DFT results

With RPBE, we obtain for Ti on Mo's site in Mo3Si in Pm-3n (remark: not checked against measurements) a ΔE_f relative to the most stable Ti site (Mo-rich limit set by E_f = 0 for a native defect) of 0.21 eV, a ΔE_f relative to the most stable Ti site (Si-rich limit set by E_f = 0 for a native defect) of 0.00 eV and an E_f − E_f,min for Ti sites at mid-range chemical potentials of 0.00 eV.

Calculations on substitutional Ti on the Si site (TiSi) in TaSi2 in No. 180 with RPBE (remark: not checked against measurements) yield a ΔE_f relative to the most stable Ti site (Ta-rich limit set by E_f = 0 for a native defect) of 0.00 eV, a ΔE_f relative to the most stable Ti site (Si-rich limit set by E_f = 0 for a native defect) of 4.98 eV and an E_f − E_f,min for Ti sites at mid-range chemical potentials of 2.16 eV.

With DFT-PBEsol, we obtain for substitutional Ti on the Zr site (TiZr) in Al3Zr in No. 139 (Strukturbericht D0_23) (remark: not checked against measurements) a ΔE_f relative to the most stable Ti site (Al-rich limit set by E_f = 0 for a native defect) of 0.00 eV, a ΔE_f relative to the most stable Ti site (Zr-rich limit set by E_f = 0 for a native defect) of 0.69 eV and an E_f − E_f,min for Ti sites at mid-range chemical potentials of 0.00 eV.

With RPBE, we obtain for Ti on W's site in WSi2 in I4/mmm (remark: not checked against measurements) a ΔE_f relative to the most stable Ti site (W-rich limit set by E_f = 0 for a native defect) of 2.24 eV, a ΔE_f relative to the most stable Ti site (Si-rich limit set by E_f = 0 for a native defect) of 0.00 eV and an E_f − E_f,min for Ti sites at mid-range chemical potentials of 0.00 eV.

Calculations on substitutional Ti on the Al site (TiAl) in CuAl in No. 12 (4i Wyckoff site of Al, closest atom Cu at a distance of 2.43 Å, unit cell with β = 125°) with RPBE (remark: not checked against measurements) yield a ΔE_f relative to the most stable Ti site (Cu-rich limit set by E_f = 0 for a native defect) of 0.00 eV, a ΔE_f relative to the most stable Ti site (Al-rich limit set by E_f = 0 for a native defect) of 0.52 eV and an E_f − E_f,min for Ti sites at mid-range chemical potentials of 0.13 eV.

With DFT (r2SCAN), we obtain for substitutional Ti on the Al site (TiAl) in Ni2Al3 in No. 164 (Al (1a) site) (remark: not checked against measurements) a ΔE_f relative to the most stable Ti site (Ni-rich limit set by E_f = 0 for a native defect) of 0.20 eV, a ΔE_f relative to the most stable Ti site (Al-rich limit set by E_f = 0 for a native defect) of 0.85 eV and an E_f − E_f,min for Ti sites at mid-range chemical potentials of 0.53 eV.

Calculations on substitutional Ti on the Cu site (TiCu) in CuAl2 in No. 140 with DFT-PBEsol (remark: not checked against measurements) yield a ΔE_f relative to the most stable Ti site (Cu-rich limit set by E_f = 0 for a native defect) of 1.88 eV, a ΔE_f relative to the most stable Ti site (Al-rich limit set by E_f = 0 for a native defect) of 0.55 eV and an E_f − E_f,min for Ti sites at mid-range chemical potentials of 1.21 eV.

With DFT-PBEsol, we obtain for Ti on Ni's site in NiAl in Pm-3m (remark: not checked against measurements; it's magnetic in only some functionals) a ΔE_f relative to the most stable Ti site (Ni-rich limit set by E_f = 0 for a native defect) of 2.53 eV, a ΔE_f relative to the most stable Ti site (Al-rich limit set by E_f = 0 for a native defect) of 0.54 eV and an E_f − E_f,min for Ti sites at mid-range chemical potentials of 1.54 eV.